Computed values

PBEsol gives CaCu5-type LaCu5 an average volume per atom of 15.2 A^3/atom. PET-OMat-S (machine-learned potential) gives Ba2FeNbO6 [P4/mmm, tetragonal] (remark: not the ground state; without LO-TO splitting) a top zone-centre optical mode of 658 cm^-1. HSEsol predicts that a sheet of SnSe has a calculated minimum direct energy gap of 3.107 eV. r²SCAN gives ordered W0.25Mo0.75N [C2/m, monoclinic] (+2.25% shear deformation between [100] and [010]) an electronic density of states near the Fermi level (within about 0.2 eV) of 0.410 states/eV per atom, an E_strained − E_unstrained of 4.328 meV atom⁻¹ and a shearing stress (τ) of 6.103 GPa. rev-vdW-DF2 gives W2Mo2SeTe7 [P3m1, trigonal] (under biaxial strain of -3% in the (0001) plane) an average volume per atom of 23.6 A^3/atom. PET-OMAD-S (machine-learned potential) gives HfMoN2 [P-6m2] an average volume per atom of 10.5 A^3/atom. PBEsol predicts that B3AlIn2N6 [P31m, trigonal] has a direction-averaged hole mass mh (harmonic mean) of 0.658 m_e. PBEsol predicts that a sheet of SbP has a formation energy per atom of 0.18 eV/atom. GW (G0W0 from PBE) predicts that TiRuTe [F-43m, cubic] (under biaxial strain of +4.5% in the (111) plane) has a calculated energy gap of 0.72 eV. HSE06@PBE gives BaTe3 [P-421m, tetragonal] a calculated minimum direct energy gap of 1.333 eV. PBE gives S [Pbam, orthorhombic] (remark: doubtful: it includes the strain energy of another functional's geometry) a total-energy difference E − E_P3221 of 284.1 meV atom⁻¹. GFN1-xTB (tight binding) gives WSe3 [P4/mbm, tetragonal] (under biaxial strain of +1.5% in the (001) plane) (remark: doubtful: it relaxed to a cell whose proportions differ from the given one's by over 8%) an average volume per atom of 33.6 A^3/atom. PBEsol predicts that MnFeNi6 [P4/mmm] (at 10 GPa) has a calculated energy gap of 0.00 eV. LDA predicts that Co3Ag3Sn2 [R3m, rhombohedral] has a net spin moment of 0.43 Bohr magnetons per atom. PBEsol predicts that SrZrO3 [Pm-3m] (at 5 GPa) has a cell parameter a of 4.085 angstrom, a ρ_calc of 5.525 g cm⁻³, an average nearest-neighbour interatomic distance of 2.212 angstrom and an average distance from the Sr site to its 12 nearest neighbors of 2.889 angstrom. In experiments on SrZrO3 (cubic perovskite, Pm-3m) at ambient pressure, a = 4.154 Å and the density is 5.48 g/cm³ (pycnometry). PBE gives Heusler MnCo2Ge (remark: without LO-TO splitting) a top zone-centre optical mode of 264 cm^-1. AM05 predicts that La2CoZrO6 [P4/mmm, tetragonal] has an electronic density of states near the Fermi level (within about 0.2 eV) of 0.177 states/eV per atom, a spin polarisation of the electronic states near the Fermi level of -20.84 % and a highest spin magnetic moment among all atomic sites of 0.423 Bohr magnetons. r²SCANh predicts that Al5InN6 [P-3m1, trigonal] has a calculated minimum direct energy gap of 4.911 eV. HSE06@PBE predicts that ordered Sn0.875Ge0.125O [Cm, monoclinic] has a calculated energy gap of 2.12 eV. r²SCAN gives ZnTe (pressure: 3 GPa) a calculated energy gap of 2.06 eV. In the lab, ZnTe (cubic, F-43m) at ambient pressure shows a band gap of 2.26 eV (300 K). r²SCAN predicts that Cu2Al3 [P-3m1, trigonal] (remark: without LO-TO splitting) has a top zone-centre optical mode of 360 cm^-1. SevenNet-l3i5 (machine-learned potential) predicts that Mn2Pd3Ag3 [I4mm, tetragonal] (under uniaxial strain of +1.5% in the [001] direction, other dimensions fixed) has an E_strained − E_unstrained of 1.580 meV atom⁻¹ and a uniaxial stress σ (positive in tension) of 2.085 GPa. r²SCAN predicts that ordered W0.5Mo0.5Te2 [P21/m, monoclinic] (under biaxial strain of -0.8% in the (001) plane) has an electronic density of states near the Fermi level (within about 0.4 eV) of 0.279 states/eV per atom. PBEsol gives BAl3Sb4 [Pmm2, orthorhombic] (pressure: 3 GPa) an average volume per atom of 23.3 A^3/atom. PBE+D3 predicts that ordered Mg0.5Zn0.5O [P3m1, trigonal] (under biaxial strain of -1% in the (0001) plane) has an E_strained − E_unstrained of 1.747 meV atom⁻¹ and an average in-plane normal stress (+ tensile, − compressive) of -2.032 GPa. PW91 predicts that LiInTe2 [P3m1] (+0.75% biaxial strain in the (0001) plane) has a lowest optical-branch frequency at the BZ center (negative for an imaginary mode) of 29.53 cm^-1. LAK predicts that CoPtCu [P3m1, trigonal] (under biaxial strain of -1.6% in the (0001) plane) has an electronic density of states near the Fermi level (within about 0.2 eV) of 0.684 states/eV per atom, an avg. Fermi velocity vF of 4.668 10⁵ m/s, a spin polarisation of the electronic states near the Fermi level of -57.16 % and a highest spin magnetic moment among all atomic sites of 2.126 Bohr magnetons. GW (G0W0 from PBE) gives Y2ScInN4 [P2/m, monoclinic] a calculated energy gap of 1.47 eV. HSE06@PBE predicts that PbSi7C8 [P3m1, trigonal] has a calculated energy gap of 0.86 eV. PBE gives Mn3IrAl3Sn [P-6m2, hexagonal] (under biaxial strain of -0.8% in the (0001) plane) a net spin moment of 0.69 Bohr magnetons per atom. WC gives a nanosheet of HfZrBi2Br2 an electronic density of states near the Fermi level (within about 0.2 eV) of 0.511 states/eV per atom. PBEsol predicts that ZrNi4Zn [F-43m, cubic] (under biaxial strain of -0.8% in the (110) plane) has an average volume per atom of 12.3 A^3/atom.